Crystal, Case, Method, Remark, Result
a-InGaZnO4 at a low density of 4.75 g/cm³, "mean spectrum of 8 random O atoms, defect-free, quenched sample 2, 1 eV broadening, energy scale calibrated to ZnO's measured peak", r2SCAN with half a core hole, not checked against measurements; a learned potential made the glass, σ_peak of the O K-edge absorption (single peak) 1.06 Mb
amorphous In-Ga-Zn oxide (In:Ga:Zn = 2:1:1), "O atom (neighbours Ga at 1.86 Å (which has 4 O), Ga at 1.97 Å (5 O), In at 2.11 Å (6 O); 2.4 Å from the defect) at an O vacancy (charge 0; the missing O was bonded to 2 Ga and 1 Zn; nearest metals Zn at 1.5 Å, Ga at 1.6 Å, Ga at 2.3 Å, Ga at 2.5 Å and Ga at 3.4 Å), 1 eV broadening, energy scale calibrated to ZnO's measured peak", r2SCAN with a full core hole, not checked against measurements; a learned potential made the glass, O K-edge absorption cross section at the 1st of 3 peaks 0.89 Mb; X-ray absorption cross-section σ at the 2nd of 3 O K-edge peaks 0.71 Mb; photoabsorption cross-section σ at the 3rd of 3 O K-edge peaks 0.46 Mb
amorphous phase of In-Ga-Zn-O with 4:2:3 cation stoichiometry, "O atom (neighbours Ga at 1.94 Å (which has 5 O), Ga at 2.00 Å (5 O), In at 2.18 Å (5 O), In at 2.22 Å (6 O)), defect-free, quenched sample 1, 1 eV broadening, energy scale calibrated to ZnO's measured peak", r2SCAN with a full core hole, not checked against measurements; a learned potential made the glass, O K-edge absorption cross section at the 1st of 4 peaks 0.87 Mb; X-ray absorption cross-section σ at the 2nd of 4 O K-edge peaks 0.84 Mb; photoabsorption cross-section σ at the 3rd of 4 O K-edge peaks 0.86 Mb; O K-edge XAS intensity at the top of peak 4 of 4 (as a cross section) 0.35 Mb
"indium gallium oxide (amorphous, 3 In per 1 Ga)", "O atom (neighbours Ga at 1.79 Å (which has 4 O), In at 2.08 Å (5 O), In at 2.12 Å (6 O)), defect-free, quenched sample 2, 1 eV broadening, energy scale calibrated to ZnO's measured peak", LAK with a full core hole on r2SCAN geometries, not checked against measurements; a learned potential made the glass, O K-edge absorption cross section at the 1st of 4 peaks 1.08 Mb; X-ray absorption cross-section σ at the 2nd of 4 O K-edge peaks 0.77 Mb; photoabsorption cross-section σ at the 3rd of 4 O K-edge peaks 0.54 Mb; O K-edge XAS intensity at the top of peak 4 of 4 (as a cross section) 0.43 Mb
amorphous In2O3, "O atom (neighbours In at 2.16 Å (which has 5 O), In at 2.16 Å (5 O), In at 2.23 Å (5 O), In at 2.28 Å (5 O); 2.29 Å from the defect) at an O vacancy (charge +2; the missing O was bonded to 4 In; nearest metals In at 2.2 Å, In at 2.4 Å, In at 2.4 Å, In at 2.7 Å and In at 4.0 Å), 1 eV broadening, energy scale calibrated to ZnO's measured peak", r2SCAN with half a core hole, not checked against measurements; a learned potential made the glass, O K-edge absorption cross section at the 1st of 2 peaks 1.28 Mb; X-ray absorption cross-section σ at the 2nd of 2 O K-edge peaks 0.86 Mb
amorphous In-Ga-Zn oxide (In:Ga:Zn = 2:1:2), "O atom (neighbours Ga at 1.83 Å (which has 4 O), Ga at 1.86 Å (5 O), Zn at 2.11 Å (5 O); 3.39 Å from the defect) at an O vacancy (charge 0; the missing O was bonded to 2 In and 2 Zn; nearest metals In at 2.0 Å, In at 2.2 Å, Zn at 2.6 Å, Zn at 3.1 Å and In at 3.7 Å), 1 eV broadening, energy scale calibrated to ZnO's measured peak", LAK with a full core hole on r2SCAN geometries, not checked against measurements; a learned potential made the glass; it may ionize in a larger cell, O K-edge absorption cross section at the 1st of 2 peaks 1.07 Mb; X-ray absorption cross-section σ at the 2nd of 2 O K-edge peaks 0.93 Mb
amorphous In-Ga-Zn oxide (In:Ga:Zn = 3:1:2), "O atom (neighbours Zn at 1.92 Å (which has 4 O), Zn at 1.97 Å (4 O), Zn at 2.06 Å (5 O), In at 2.14 Å (5 O)), defect-free, quenched sample 3, 1 eV broadening, energy scale calibrated to ZnO's measured peak", r2SCAN with a full core hole, not checked against measurements; a learned potential made the glass, O K-edge absorption cross section at the 1st of 3 peaks 0.99 Mb; X-ray absorption cross-section σ at the 2nd of 3 O K-edge peaks 0.81 Mb; photoabsorption cross-section σ at the 3rd of 3 O K-edge peaks 0.57 Mb
"indium zinc oxide (amorphous, 1 In per 3 Zn)", "O atom (of a hydroxyl; neighbours Zn at 1.98 Å (which has 4 O), Zn at 2.09 Å (4 O), Zn at 2.13 Å (5 O); H at 1.026 Å; 1.03 Å from the defect) at interstitial H (charge +1; as a hydroxyl; nearest metals Zn at 2.3 Å, Zn at 2.3 Å, Zn at 2.5 Å, Zn at 2.5 Å and In at 2.6 Å), 1 eV broadening, energy scale calibrated to ZnO's measured peak", r2SCAN with half a core hole, not checked against measurements; a learned potential made the glass, O K-edge absorption cross section at the 1st of 2 peaks 1.49 Mb; X-ray absorption cross-section σ at the 2nd of 2 O K-edge peaks 0.39 Mb
amorphous phase of In-Ga-Zn-O with 1:2:1 cation stoichiometry, "O atom (neighbours Ga at 1.85 Å (which has 4 O), Ga at 1.87 Å (4 O), In at 2.14 Å (5 O)), defect-free, quenched sample 1, 1 eV broadening, energy scale calibrated to ZnO's measured peak", LAK with a full core hole on r2SCAN geometries, not checked against measurements; a learned potential made the glass, σ_peak of the O K-edge absorption (single peak) 1.52 Mb
amorphous In-Ga-Zn oxide (In:Ga:Zn = 1:1:4), "O atom (neighbours Zn at 1.96 Å (which has 4 O), In at 2.06 Å (5 O), Zn at 2.07 Å (5 O), Zn at 2.24 Å (5 O)), defect-free, quenched sample 3, 1 eV broadening, energy scale calibrated to ZnO's measured peak", LAK with a full core hole on r2SCAN geometries, not checked against measurements; a learned potential made the glass, O K-edge absorption cross section at the 1st of 3 peaks 1.06 Mb; X-ray absorption cross-section σ at the 2nd of 3 O K-edge peaks 0.69 Mb; photoabsorption cross-section σ at the 3rd of 3 O K-edge peaks 0.67 Mb
amorphous In-Ga-Zn oxide (In:Ga:Zn = 5:1:6), "O atom (neighbours Zn at 1.96 Å (which has 4 O), Ga at 1.99 Å (3 O), Zn at 2.00 Å (4 O), Zn at 2.09 Å (4 O); 3.05 Å from the defect) at an O vacancy (charge 0; the missing O was bonded to 1 In, 1 Ga and 1 Zn; nearest metals Ga at 1.5 Å, Zn at 1.7 Å, In at 2.4 Å, Zn at 3.2 Å and In at 3.7 Å), 1 eV broadening, energy scale calibrated to ZnO's measured peak", r2SCAN with half a core hole, not checked against measurements; a learned potential made the glass, O K-edge absorption cross section at the 1st of 2 peaks 1.41 Mb; X-ray absorption cross-section σ at the 2nd of 2 O K-edge peaks 0.47 Mb
amorphous phase of In-Ga-Zn-O with 1:1:2 cation stoichiometry, "O atom (neighbours Ga at 1.86 Å (which has 4 O), Zn at 1.99 Å (4 O), In at 2.17 Å (4 O), Zn at 2.21 Å (5 O); 3.74 Å from the defect) at an O vacancy (charge 0; the missing O was bonded to 2 In and 2 Zn; nearest metals Zn at 1.7 Å, In at 1.8 Å, In at 2.5 Å, Zn at 2.6 Å and Zn at 3.5 Å), 1 eV broadening, energy scale calibrated to ZnO's measured peak", r2SCAN with a full core hole, not checked against measurements; a learned potential made the glass, σ_peak of the O K-edge absorption (single peak) 1.21 Mb
amorphous phase of In-Ga-Zn-O with 1:3:6 cation stoichiometry, "O atom (neighbours Ga at 1.85 Å (which has 4 O), Ga at 1.85 Å (4 O), Zn at 2.02 Å (3 O); 3.46 Å from the defect) at an O vacancy (charge 0; the missing O was bonded to 1 Ga and 2 Zn; nearest metals Ga at 1.5 Å, Zn at 1.6 Å, Zn at 2.6 Å, Ga at 2.9 Å and Zn at 3.7 Å), 1 eV broadening, energy scale calibrated to ZnO's measured peak", r2SCAN with a full core hole, not checked against measurements; a learned potential made the glass; includes a lasting rearrangement of the glass, O K-edge absorption cross section at the 1st of 4 peaks 0.86 Mb; X-ray absorption cross-section σ at the 2nd of 4 O K-edge peaks 1.13 Mb; photoabsorption cross-section σ at the 3rd of 4 O K-edge peaks 0.42 Mb; O K-edge XAS intensity at the top of peak 4 of 4 (as a cross section) 0.38 Mb
"indium zinc oxide (amorphous, 1 In per 1 Zn)", "mean spectrum of 8 random O atoms, defect-free, quenched sample 3, 1 eV broadening, energy scale calibrated to ZnO's measured peak", r2SCAN with half a core hole, not checked against measurements; a learned potential made the glass, O K-edge absorption cross section at the 1st of 2 peaks 1.01 Mb; X-ray absorption cross-section σ at the 2nd of 2 O K-edge peaks 0.99 Mb
amorphous phase of In-Ga-Zn-O with 5:1:3 cation stoichiometry, "O atom (neighbours Zn at 1.84 Å (which has 3 O), Zn at 2.01 Å (5 O), In at 2.18 Å (6 O), In at 2.22 Å (6 O); 3.13 Å from the defect) at an O vacancy (charge +2; the missing O was bonded to 1 Ga and 2 Zn; nearest metals Zn at 2.4 Å, Zn at 2.5 Å, Ga at 2.7 Å, In at 2.9 Å and Ga at 3.4 Å), 1 eV broadening, energy scale calibrated to ZnO's measured peak", r2SCAN with a full core hole, not checked against measurements; a learned potential made the glass, O K-edge absorption cross section at the 1st of 3 peaks 0.75 Mb; X-ray absorption cross-section σ at the 2nd of 3 O K-edge peaks 0.91 Mb; photoabsorption cross-section σ at the 3rd of 3 O K-edge peaks 0.67 Mb
amorphous phase of In-Ga-Zn-O with 1:3:2 cation stoichiometry, "O atom (neighbours Ga at 1.87 Å (which has 4 O), Ga at 1.87 Å (4 O), Ga at 1.88 Å (4 O)), defect-free, quenched sample 4, 1 eV broadening, energy scale calibrated to ZnO's measured peak", r2SCAN with a full core hole, not checked against measurements; a learned potential made the glass, O K-edge absorption cross section at the 1st of 2 peaks 1.27 Mb; X-ray absorption cross-section σ at the 2nd of 2 O K-edge peaks 1.23 Mb